Computed values

## the aqueous half-reaction [MoOF5(OH)]²⁻ + H⁺ + e⁻ ⇌ [MoOF5]²⁻ + H2O
ωB97M-V/SMD//B3LYP-D4 with no outer waters results
remark: this method missed its lab check; the method's mean absolute error on like measurements is 0.49 V
standard reduction potential vs SHE: 1.57 V

## aqueous half-reaction [Cu(H3SiO4)(H2O)5]⁺ + e⁻ ⇌ [Cu(H3SiO4)(H2O)] + 4 H2O, ligand, in any protonation state: silicate
LC-ωPBE-D3(BJ)/SMD//B3LYP-D4 with no outer waters and a literature proton hydration energy results
remark: the same calculation in ωB97M-V/SMD missed its lab check; the method's mean absolute error on like measurements is 0.44 V
standard reduction potential vs SHE: 0.83 V